First-principles data

sinoite (Si2N2O), C–H defect pair (C_N–H_i), charge -1, spin 1/2, about C1 symmetry, nucleus: Si with 1 O at 1.63 Å, 2 N at 1.73 to 1.75 Å and 1 C at 1.77 Å, 2.65 Å from the atom with the most spin | PBEsol on HSE06 geometries (remark: this charge is never the stable one) | local spin population from Voronoi analysis: 0.029 electrons
Ge, B-vacancy complex (B_Ge–V_Ge), at the measured lattice, charge 0, spin 1/2, about Cs symmetry, nucleus: Ge with 3 Ge at 2.45 to 2.47 Å, with the most spin | PBEsol on HSE06 geometries (remark: sensitive to the k-mesh) | local spin population from Voronoi analysis: 0.294 electrons